AlF adsorbed on the Mo (321) facet / rev-vdW-DF2 (remark: this method missed its lab check on binding energies) / harmonic-oscillator adsorption free energy at 10 Pa, 200 °C: -1.91 eV / harmonic-oscillator adsorption free energy at 10 Pa, 300 °C: -1.68 eV / harmonic-oscillator adsorption free energy at 10 Pa, 400 °C: -1.46 eV
Sc(acac)3 adsorbed on Sc/Si-terminated ScSi(010) (axes c < a < b), acac: acetylacetonate / rev-vdW-DF2 (remark: this method missed its lab check on binding energies; the program warned about an electronic state) / harmonic-oscillator adsorption free energy at 10 Pa, 200 °C: -3.72 eV / harmonic-oscillator adsorption free energy at 10 Pa, 300 °C: -3.34 eV / harmonic-oscillator adsorption free energy at 10 Pa, 400 °C: -2.97 eV
AlF3 on Al/Co-terminated CoAl(110) / optB88-vdW//rev-vdW-DF2 (remark: the same calculation in rev-vdW-DF2 missed its lab check on binding energies) / harmonic-oscillator adsorption free energy at 10 Pa, 200 °C: -0.65 eV / harmonic-oscillator adsorption free energy at 10 Pa, 300 °C: -0.40 eV / harmonic-oscillator adsorption free energy at 10 Pa, 400 °C: -0.15 eV
CH3C(CH2)CH3 adsorbed on N/Ti-terminated TiN(100) / r²SCAN+rVV10//rev-vdW-DF2 (remark: the same calculation in rev-vdW-DF2 missed its lab check on binding energies) / harmonic-oscillator adsorption free energy at 10 Pa, 200 °C: 0.43 eV / harmonic-oscillator adsorption free energy at 10 Pa, 300 °C: 0.67 eV / harmonic-oscillator adsorption free energy at 10 Pa, 400 °C: 0.91 eV
NH3 adsorbed on Rh(211) / rev-vdW-DF2 (remark: this method missed its lab check on binding energies) / harmonic-oscillator adsorption free energy at 10 Pa, 200 °C: -0.13 eV / harmonic-oscillator adsorption free energy at 10 Pa, 300 °C: 0.08 eV / harmonic-oscillator adsorption free energy at 10 Pa, 400 °C: 0.28 eV
CH4 adsorbate on NbSi2(10-12), Si-terminated / rev-vdW-DF2 (remark: this method missed its lab check on binding energies) / harmonic-oscillator adsorption free energy at 10 Pa, 200 °C: 0.67 eV / harmonic-oscillator adsorption free energy at 10 Pa, 300 °C: 0.82 eV / harmonic-oscillator adsorption free energy at 10 Pa, 400 °C: 0.97 eV
C2H2 adsorbed on the Ru (10-11) facet / RPBE//rev-vdW-DF2 (remark: the same calculation in rev-vdW-DF2 missed its lab check on binding energies) / harmonic-oscillator adsorption free energy at 10 Pa, 200 °C: -1.40 eV / harmonic-oscillator adsorption free energy at 10 Pa, 300 °C: -1.15 eV / harmonic-oscillator adsorption free energy at 10 Pa, 400 °C: -0.89 eV
CHCF adsorbed on the Ir (111) facet / rev-vdW-DF2 (remark: this method missed its lab check on binding energies) / harmonic-oscillator adsorption free energy at 10 Pa, 200 °C: -2.41 eV / harmonic-oscillator adsorption free energy at 10 Pa, 300 °C: -2.15 eV / harmonic-oscillator adsorption free energy at 10 Pa, 400 °C: -1.88 eV
AlH2(CH2CHCH2) on Al/Rh-terminated RhAl(110) / r²SCAN+rVV10//rev-vdW-DF2 (remark: the same calculation in rev-vdW-DF2 missed its lab check on binding energies) / harmonic-oscillator adsorption free energy at 10 Pa, 200 °C: -2.41 eV / harmonic-oscillator adsorption free energy at 10 Pa, 300 °C: -2.17 eV / harmonic-oscillator adsorption free energy at 10 Pa, 400 °C: -1.92 eV
CH3N(CH3)CH2C(CH3)O adsorbate on NiSi2(111), Si-terminated / r²SCAN+rVV10//rev-vdW-DF2 (remark: the same calculation in rev-vdW-DF2 missed its lab check on binding energies) / harmonic-oscillator adsorption free energy at 10 Pa, 200 °C: -0.43 eV / harmonic-oscillator adsorption free energy at 10 Pa, 300 °C: -0.10 eV / harmonic-oscillator adsorption free energy at 10 Pa, 400 °C: 0.23 eV
HCHO adsorbed on Si-terminated C49-TiSi2(021) (axes a < c < b) / r²SCAN+rVV10//rev-vdW-DF2 (remark: the same calculation in rev-vdW-DF2 missed its lab check on binding energies; the surface itself rearranges) / harmonic-oscillator adsorption free energy at 10 Pa, 200 °C: -0.76 eV / harmonic-oscillator adsorption free energy at 10 Pa, 300 °C: -0.50 eV / harmonic-oscillator adsorption free energy at 10 Pa, 400 °C: -0.23 eV
HF adsorbate on the silicon-terminated (112) face of tetragonal-phase MoSi2 / r²SCAN+rVV10//rev-vdW-DF2 (remark: the same calculation in rev-vdW-DF2 missed its lab check on binding energies) / harmonic-oscillator adsorption free energy at 10 Pa, 200 °C: 0.63 eV / harmonic-oscillator adsorption free energy at 10 Pa, 300 °C: 0.81 eV / harmonic-oscillator adsorption free energy at 10 Pa, 400 °C: 1.00 eV
RuF4 adsorbed on CsCl-type RuSi(110) with Ru/Si termination / RPBE//rev-vdW-DF2 (remark: the same calculation in rev-vdW-DF2 missed its lab check on binding energies) / harmonic-oscillator adsorption free energy at 10 Pa, 200 °C: -0.79 eV / harmonic-oscillator adsorption free energy at 10 Pa, 300 °C: -0.48 eV / harmonic-oscillator adsorption free energy at 10 Pa, 400 °C: -0.18 eV
HCHO adsorbed on Si-terminated PtSi(011) (axes b < a < c) / rev-vdW-DF2 (remark: this method missed its lab check on binding energies) / harmonic-oscillator adsorption free energy at 10 Pa, 200 °C: -0.68 eV / harmonic-oscillator adsorption free energy at 10 Pa, 300 °C: -0.42 eV / harmonic-oscillator adsorption free energy at 10 Pa, 400 °C: -0.16 eV
WF4 adsorbed on W(110) / optB88-vdW//rev-vdW-DF2 (remark: the same calculation in rev-vdW-DF2 missed its lab check on binding energies) / harmonic-oscillator adsorption free energy at 10 Pa, 200 °C: -2.95 eV / harmonic-oscillator adsorption free energy at 10 Pa, 300 °C: -2.68 eV / harmonic-oscillator adsorption free energy at 10 Pa, 400 °C: -2.41 eV
SiHCl3/HfSi(210) (Si termination, lattice parameters b < c < a) / rev-vdW-DF2 (remark: this method missed its lab check on binding energies; some starts fell apart, so it may be short-lived) / harmonic-oscillator adsorption free energy at 10 Pa, 200 °C: -0.47 eV / harmonic-oscillator adsorption free energy at 10 Pa, 300 °C: -0.22 eV / harmonic-oscillator adsorption free energy at 10 Pa, 400 °C: 0.03 eV
H2 adsorbed on the Co (0001) facet / rev-vdW-DF2 (remark: this method missed its lab check on binding energies) / harmonic-oscillator adsorption free energy at 10 Pa, 200 °C: 0.65 eV / harmonic-oscillator adsorption free energy at 10 Pa, 300 °C: 0.84 eV / harmonic-oscillator adsorption free energy at 10 Pa, 400 °C: 1.02 eV
AlH2(hfac) on Cu(111), hfac: hexafluoroacetylacetonate / rev-vdW-DF2 (remark: this method missed its lab check on binding energies; a bond is so stretched that an adsorbate may be little more than its pieces) / harmonic-oscillator adsorption free energy at 10 Pa, 200 °C: -0.04 eV / harmonic-oscillator adsorption free energy at 10 Pa, 300 °C: 0.25 eV / harmonic-oscillator adsorption free energy at 10 Pa, 400 °C: 0.53 eV
N2 adsorbed on Ni-terminated δ-Ni2Si(100) (axes b < a < c) / RPBE//rev-vdW-DF2 (remark: the same calculation in rev-vdW-DF2 missed its lab check on binding energies) / harmonic-oscillator adsorption free energy at 10 Pa, 200 °C: 0.52 eV / harmonic-oscillator adsorption free energy at 10 Pa, 300 °C: 0.74 eV / harmonic-oscillator adsorption free energy at 10 Pa, 400 °C: 0.95 eV
IrF5 adsorbed on Si-terminated IrSi(011) (axes b < a < c) / r²SCAN+rVV10//rev-vdW-DF2 (remark: the same calculation in rev-vdW-DF2 missed its lab check on binding energies; some starts fell apart, so it may be short-lived) / harmonic-oscillator adsorption free energy at 10 Pa, 200 °C: -4.89 eV / harmonic-oscillator adsorption free energy at 10 Pa, 300 °C: -4.60 eV / harmonic-oscillator adsorption free energy at 10 Pa, 400 °C: -4.31 eV
CH2NH adsorbed on the Mo/N-terminated (001) surface of β-Mo2N / RPBE//rev-vdW-DF2 (remark: the same calculation in rev-vdW-DF2 missed its lab check on binding energies) / harmonic-oscillator adsorption free energy at 10 Pa, 200 °C: -0.19 eV / harmonic-oscillator adsorption free energy at 10 Pa, 300 °C: 0.09 eV / harmonic-oscillator adsorption free energy at 10 Pa, 400 °C: 0.36 eV
CH3OH adsorbate on TaSi2(10-12), Si-terminated / optB88-vdW//rev-vdW-DF2 (remark: the same calculation in rev-vdW-DF2 missed its lab check on binding energies) / harmonic-oscillator adsorption free energy at 10 Pa, 200 °C: 0.60 eV / harmonic-oscillator adsorption free energy at 10 Pa, 300 °C: 0.84 eV / harmonic-oscillator adsorption free energy at 10 Pa, 400 °C: 1.08 eV
cyclopentadiene on the Ni(111) surface / optB88-vdW//rev-vdW-DF2 (remark: the same calculation in rev-vdW-DF2 missed its lab check on binding energies) / harmonic-oscillator adsorption free energy at 10 Pa, 200 °C: -0.34 eV / harmonic-oscillator adsorption free energy at 10 Pa, 300 °C: -0.07 eV / harmonic-oscillator adsorption free energy at 10 Pa, 400 °C: 0.20 eV
CH4 adsorbed on the Pt (111) facet / rev-vdW-DF2 (remark: this method missed its lab check on binding energies) / harmonic-oscillator adsorption free energy at 10 Pa, 200 °C: 0.67 eV / harmonic-oscillator adsorption free energy at 10 Pa, 300 °C: 0.82 eV / harmonic-oscillator adsorption free energy at 10 Pa, 400 °C: 0.98 eV
adsorbed AlH(CH3)I on Al-terminated θ-CuAl2(001) / optB88-vdW//rev-vdW-DF2 (remark: the same calculation in rev-vdW-DF2 missed its lab check on binding energies) / harmonic-oscillator adsorption free energy at 10 Pa, 200 °C: -0.55 eV / harmonic-oscillator adsorption free energy at 10 Pa, 300 °C: -0.28 eV / harmonic-oscillator adsorption free energy at 10 Pa, 400 °C: -0.01 eV
Al(C2H5)F2 adsorbate on Al3Ta(110), Al-terminated / RPBE//rev-vdW-DF2 (remark: the same calculation in rev-vdW-DF2 missed its lab check on binding energies) / harmonic-oscillator adsorption free energy at 10 Pa, 200 °C: 0.04 eV / harmonic-oscillator adsorption free energy at 10 Pa, 300 °C: 0.32 eV / harmonic-oscillator adsorption free energy at 10 Pa, 400 °C: 0.60 eV
Al(CH3CH(CH2)CH3)3/RuAl(100) (Al-terminated) / rev-vdW-DF2 (remark: this method missed its lab check on binding energies) / harmonic-oscillator adsorption free energy at 10 Pa, 200 °C: -0.02 eV / harmonic-oscillator adsorption free energy at 10 Pa, 300 °C: 0.29 eV / harmonic-oscillator adsorption free energy at 10 Pa, 400 °C: 0.60 eV
WOCl3 adsorbate on the silicon-terminated (112) face of tetragonal-phase WSi2 / optB88-vdW//rev-vdW-DF2 (remark: the same calculation in rev-vdW-DF2 missed its lab check on binding energies; the surface itself rearranges; some starts fell apart, so it may be short-lived) / harmonic-oscillator adsorption free energy at 10 Pa, 200 °C: -1.46 eV / harmonic-oscillator adsorption free energy at 10 Pa, 300 °C: -1.15 eV / harmonic-oscillator adsorption free energy at 10 Pa, 400 °C: -0.83 eV
HN(CH3)2 adsorbed on Si-terminated ZrSi2(021) (axes c < a < b) / optB88-vdW//rev-vdW-DF2 (remark: the same calculation in rev-vdW-DF2 missed its lab check on binding energies) / harmonic-oscillator adsorption free energy at 10 Pa, 200 °C: 0.26 eV / harmonic-oscillator adsorption free energy at 10 Pa, 300 °C: 0.51 eV / harmonic-oscillator adsorption free energy at 10 Pa, 400 °C: 0.77 eV
CH3CH(CH3)NCCHNC(CH3)CH3 on Co/Si-terminated CoSi(100) / optB88-vdW//rev-vdW-DF2 (remark: the same calculation in rev-vdW-DF2 missed its lab check on binding energies) / harmonic-oscillator adsorption free energy at 10 Pa, 200 °C: -1.82 eV / harmonic-oscillator adsorption free energy at 10 Pa, 300 °C: -1.46 eV / harmonic-oscillator adsorption free energy at 10 Pa, 400 °C: -1.11 eV
SiH3F adsorbate on Mo5Si3(110), Si-terminated / optB88-vdW//rev-vdW-DF2 (remark: the same calculation in rev-vdW-DF2 missed its lab check on binding energies) / harmonic-oscillator adsorption free energy at 10 Pa, 200 °C: 0.07 eV / harmonic-oscillator adsorption free energy at 10 Pa, 300 °C: 0.32 eV / harmonic-oscillator adsorption free energy at 10 Pa, 400 °C: 0.56 eV
CH3CH2CH2CH3 on (010)-oriented NiSi with a mixed Ni/Si terminating layer (crystal axes chosen so that b < a < c) / rev-vdW-DF2 (remark: this method missed its lab check on binding energies) / harmonic-oscillator adsorption free energy at 10 Pa, 200 °C: 0.71 eV / harmonic-oscillator adsorption free energy at 10 Pa, 300 °C: 0.94 eV / harmonic-oscillator adsorption free energy at 10 Pa, 400 °C: 1.16 eV